According to r2SCAN meta-GGA, Bi substituting for Ge in SrMgGe [Pnma] (1 in 8) has a computed widest gap near the Fermi level of 0.368 eV and a computed gap between filled and empty levels of 0.000 eV.